Simulation summary

formula, case, functional, remark, result
gaseous TiF2, name: titanium difluoride, ωB97M-V//ωB97X-D3(BJ), not checked against measurements, adiabatic ionization energy 7.85 eV; vertical electron affinity 0.98 eV; adiabatic electron affinity 1.07 eV; anion vertical detachment energy 1.15 eV
gaseous CH3CH2CH2CH2CH2, -, ωB97M-V//ωB97X-D3(BJ), not checked against measurements, adiabatic ionization energy (the cation is rearranged) 6.82 eV
gaseous CuH2, name: copper dihydride, B2GP-PLYP-D3(BJ)//ωB97X-D3(BJ), not checked against measurements; the double hybrid and the other functionals disagree, adiabatic ionization energy (the cation is rearranged) 5.95 eV; vertical electron affinity 2.29 eV; adiabatic electron affinity 3.16 eV
gaseous Ge2H6, name: digermane, ωB97M-V//ωB97X-D3(BJ), not checked against measurements, adiabatic ionization energy 9.24 eV
gaseous CClI2, name: chlorodiiodomethyl radical, B2GP-PLYP-D3(BJ)//ωB97X-D3(BJ), -, adiabatic ionization energy 7.53 eV
gaseous CH3CHCH2CH2CH2CH3, -, ωB97M-V//ωB97X-D3(BJ), not checked against measurements, adiabatic ionization energy 6.90 eV
gaseous Ta(NMe2), name: (dimethylamido)tantalum, r²SCAN-D4//ωB97X-D3(BJ), not checked against measurements; a ground state's spin is unsure, adiabatic ionization energy 6.37 eV
gaseous GeF3Br, name: bromotrifluorogermane, r²SCAN-D4//ωB97X-D3(BJ), not checked against measurements, adiabatic ionization energy 11.69 eV; vertical electron affinity 0.52 eV; adiabatic electron affinity 1.98 eV; anion vertical detachment energy 3.65 eV
gaseous Cp, name: cyclopentadienyl radical, B2GP-PLYP-D3(BJ)//ωB97X-D3(BJ), -, adiabatic ionization energy 8.18 eV; adiabatic electron affinity 1.84 eV
gaseous HfCl2(SMe), name: dichloro(methanethiolato)hafnium, ωB97M-V//ωB97X-D3(BJ), not checked against measurements, adiabatic ionization energy (the cation is rearranged) 7.16 eV
gaseous WH3, name: tungsten trihydride, PBE0-D3(BJ)//ωB97X-D3(BJ), not checked against measurements; a ground state's spin is unsure, adiabatic ionization energy (the cation is rearranged) 8.57 eV
gaseous RuEt(CO), name: carbonyl(ethyl)ruthenium, ωB97M-V//ωB97X-D3(BJ), not checked against measurements; a ground state's spin is unsure, adiabatic ionization energy (the cation is rearranged) 6.94 eV